Computed values

Within optB88-vdW, NbS2 (space group P-3m1) (ε_biax = +1% in the (0001) plane) is found to have a cell volume per atom of 20.0 Å³/atom.
Within GGA-PBE, MnFe2 (space group Fmmm) (ε_biax = -1.6% in the (010) plane) is found to have a cell volume per atom of 11.0 Å³/atom.
Within PBEsol+D3(BJ), InSbSe2Te (space group R3m) (ε_biax = +1% in the (0001) plane) is found to have an energy relative to the unstrained structure of 1.157 meV atom⁻¹ and a mean in-plane stress (negative in compression) of 0.787 GPa.
CoAg2Cu (space group Pmm2) (at 3 GPa) was studied in LDA, where its magnetic moment equals 0.41 μ_B/atom.